First-principles data

Formula, Symmetry, System, Theory, Remark, Result
ordered Mg0.25Cd0.25Zn0.5Se, Pm, biaxially strained by +1.6% in the (001) plane, DFT (PBE), -, strain-induced change in total energy 3.141 meV atom⁻¹; direction-averaged in-plane stress σip (positive for tension) 1.296 GPa
LaYO3, P-3m1, biaxially strained by +2.4% in the (0001) plane, DFT-LDA, -, strain-induced change in total energy 11.34 meV atom⁻¹; direction-averaged in-plane stress σip (positive for tension) 5.207 GPa
Ti3MoRuCo, P4mm, biaxially strained by -1% in the (001) plane, MACE-MPA-0 (machine-learned potential), -, strain-induced change in total energy 3.152 meV atom⁻¹; direction-averaged in-plane stress σip (positive for tension) -3.487 GPa
spinel MnTi2O4, -, +1% uniaxial strain parallel to [110], CHGNet 0.3.0 (machine-learned potential), -, strain-induced change in total energy 0.078 meV atom⁻¹; uniaxial normal stress (compression negative) 0.354 GPa
LaAu3SiAl, P2/m, -3% uniaxial strain parallel to [100], PET-MAD-S 1.6 (machine-learned potential), -, strain-induced change in total energy 6.121 meV atom⁻¹; uniaxial normal stress (compression negative) -3.441 GPa
ordered In0.5Ga0.5S0.25Se0.75, P3m1, -3% uniaxial strain parallel to [11-20], DFT-LDA, doubtful: it includes the strain energy of another functional's geometry, strain-induced change in total energy -0.305 meV atom⁻¹
ordered Ge0.5Si2.5N4, Pm, biaxially strained by +1.5% in the (001) plane, PET-OMat-S (machine-learned potential), -, strain-induced change in total energy 6.356 meV atom⁻¹; direction-averaged in-plane stress σip (positive for tension) 6.109 GPa
SrI2, Pnma, -1.5% uniaxial strain along [100], PET-MAD-S 1.6 (machine-learned potential), -, strain-induced change in total energy 0.716 meV atom⁻¹; uniaxial normal stress (compression negative) -0.355 GPa
ordered InSe0.5S0.5, R3m, strained +3.38% in shear between [1-100] and [0001], SevenNet-l3i5+D3(BJ) (machine-learned potential), -, strain-induced change in total energy 0.838 meV atom⁻¹; τ 0.285 GPa
AlB2-type MgB2, -, "+4.5% [1-100] uniaxial strain, lateral dimensions fixed", PET-OMAD-S (machine-learned potential), -, strain-induced change in total energy 25.07 meV atom⁻¹; uniaxial normal stress (compression negative) 17.33 GPa
Na2NiCl4, I4_1/amd, biaxially strained by +4.5% in the (001) plane, PET-OMat-S (machine-learned potential), -, strain-induced change in total energy 8.779 meV atom⁻¹; direction-averaged in-plane stress σip (positive for tension) 1.413 GPa
ordered Si0.5Ge0.5, R3m, biaxially strained by -0.5% in the (11-20) plane, GFN1-xTB (tight binding), -, strain-induced change in total energy 0.555 meV atom⁻¹; direction-averaged in-plane stress σip (positive for tension) -0.766 GPa
K2MoCl3Br3, R3m, -0.75% uniaxial strain parallel to [0001], PET-OMat-S (machine-learned potential), -, strain-induced change in total energy 0.104 meV atom⁻¹; uniaxial normal stress (compression negative) -0.140 GPa
Hf2ZrS6, P-3m1, -0.75% biaxial strain in the (0001) plane, PET-OMAD-S+D3(BJ) (machine-learned potential), -, strain-induced change in total energy 1.120 meV atom⁻¹; direction-averaged in-plane stress σip (positive for tension) -1.211 GPa
ordered In0.75Ga0.25Se, P3m1, biaxially strained by -0.5% in the (0001) plane, PET-MAD-S 1.6+D3(BJ) (machine-learned potential), -, strain-induced change in total energy 0.402 meV atom⁻¹; direction-averaged in-plane stress σip (positive for tension) -0.462 GPa
W2SSe3, P3m1, -1.5% uniaxial strain along [1-100], PET-OMat-S+D3(BJ) (machine-learned potential), -, strain-induced change in total energy 2.637 meV atom⁻¹; uniaxial normal stress (compression negative) -2.943 GPa
SnGeSi4O12, C2, biaxially strained by -2.4% in the (001) plane, DFT (PBEsol), -, strain-induced change in total energy 4.026 meV atom⁻¹; direction-averaged in-plane stress σip (positive for tension) -1.677 GPa
RuCoSnAl, P4mm, biaxially strained by +1% in the (001) plane, CHGNet 0.3.0 (machine-learned potential), -, strain-induced change in total energy 0.930 meV atom⁻¹; direction-averaged in-plane stress σip (positive for tension) 1.088 GPa
Sn5STe4, I4/mmm, +1% biaxial strain in the (001) plane, DFT (PBE), -, strain-induced change in total energy 2.191 meV atom⁻¹; direction-averaged in-plane stress σip (positive for tension) 1.103 GPa
ZrTi3Si4, Pm, -3.6% uniaxial strain along [100], PET-OMAD-S (machine-learned potential), -, strain-induced change in total energy 17.50 meV atom⁻¹; uniaxial normal stress (compression negative) -10.28 GPa
Y2C3, I-43d, -1.5% uniaxial strain along [111], PET-OMat-S (machine-learned potential), -, strain-induced change in total energy -0.011 meV atom⁻¹; uniaxial normal stress (compression negative) -1.806 GPa
ordered Cs0.25Rb0.75H, Pm-3m, +1.5% uniaxial strain parallel to [110], PET-OMat-S+D3(BJ) (machine-learned potential), -, strain-induced change in total energy 0.341 meV atom⁻¹; uniaxial normal stress (compression negative) 0.268 GPa
Ta3NbO10, Pm, -1% uniaxial strain along [010], DFT (PBE), -, strain-induced change in total energy 2.656 meV atom⁻¹; uniaxial normal stress (compression negative) -5.296 GPa
ordered Ba0.5Sr0.5ZrO3, Amm2, biaxially strained by -1.5% in the (001) plane, MACE-MPA-0 (machine-learned potential), -, strain-induced change in total energy 6.193 meV atom⁻¹; direction-averaged in-plane stress σip (positive for tension) -4.465 GPa
hcp La, P63/mmc, +1.6% biaxial strain in the (0001) plane, PET-OMat-S (machine-learned potential), -, strain-induced change in total energy 2.001 meV atom⁻¹; direction-averaged in-plane stress σip (positive for tension) 0.505 GPa
TlBiS2, R-3m, +0.75% biaxial strain in the (0001) plane, DFT (PBE), -, strain-induced change in total energy 0.688 meV atom⁻¹; direction-averaged in-plane stress σip (positive for tension) 0.541 GPa
ordered Mg0.4Zn0.6S0.8Se0.2, R3m, "(0001)-plane biaxial strain: +4.5%, cell clamped out of plane", PET-MAD-S 1.6 (machine-learned potential), -, strain-induced change in total energy 37.34 meV atom⁻¹; direction-averaged in-plane stress σip (positive for tension) 5.636 GPa
TaNbCN, Pm, "(001)-plane biaxial strain: +2%, cell clamped out of plane", SevenNet-l3i5 (machine-learned potential), -, strain-induced change in total energy 19.95 meV atom⁻¹; direction-averaged in-plane stress σip (positive for tension) 13.46 GPa
BaSnS2, P21/c, -1% uniaxial strain along [010], MACE-MPA-0 (machine-learned potential), -, strain-induced change in total energy 0.328 meV atom⁻¹; uniaxial normal stress (compression negative) -0.346 GPa
ordered Al0.2Sc0.8N, I4/m, -0.75% uniaxial strain parallel to [001], PET-MAD-S 1.6 (machine-learned potential), -, strain-induced change in total energy 0.752 meV atom⁻¹; uniaxial normal stress (compression negative) -2.912 GPa
TiS3, P21/m, +1.5% biaxial strain in the (001) plane, GFN1-xTB (tight binding), doubtful, strain-induced change in total energy 3.365 meV atom⁻¹; direction-averaged in-plane stress σip (positive for tension) 2.152 GPa
ψ-Au3In2, -, -1% uniaxial strain parallel to [11-20], PET-OMat-S (machine-learned potential), -, strain-induced change in total energy -0.511 meV atom⁻¹; uniaxial normal stress (compression negative) 0.605 GPa